DFT results

compound, space group, system, lab value, functional, computed band gap [eV]
Sr₂BiNbO₆, #25, -, -, PBE0@PBE, 3.46
cubic zirconia, #225, -, band gap = 5.7 eV (cubic), PBE, 3.33
YCd₄AsO₄, #123, -, -, HSE06, 0.62
Mg3HgO4, Cmmm, -2.25% biaxial strain in the (100) plane, -, GW (G0W0@PBEsol), 2.07
NaLaHf₂O₆, #121, uniaxial strain ∥ [001]: -1%, -, PBEsol, 4.03
aluminum arsenide (AlAs), -, +1.5% equibiaxial strain in (001), "unstrained AlAs (zincblende, F-43m): band gap = 2.15 eV (300 K, indirect)", GW (G0W0@LDA), 1.73
Sn₂Ge₃SSe₄, #8, +1% equibiaxial strain in (001), -, HSE06@PBE, 0.28
β-NaFeO2-type lithium indium diselenide, -, -3% equibiaxial strain in (010), unstrained LiInSe2 (Pna21): band gap = 2.85 eV, r2SCAN+rVV10, 2.17
Hf₅CB₄, #166, -, -, PBE, 0.00
Rh₅B₄, #194, -, -, LAK, 0.00
InGaAl₂O₆, #8, -1.5% equibiaxial strain in (010), -, r²SCAN, 3.57
CaCu5-type YCu5, P6/mmm, on the lattice of CaCu5, -, WC, 0.00
K2Te, Fm-3m, -, -, PBEsol0, 3.48
marcasite-type ruthenium diphosphide, -, -, "optical gap = 0.8 eV (300 K, direct)", LAK, 0.74
GeO2, P6422, on the lattice of TiO2, "unstrained GeO2 (rutile, P42/mnm): band gap = 4.6 eV", LDA, 1.35
Ba₂TiSnO₆, #99, -, -, PBE, 2.35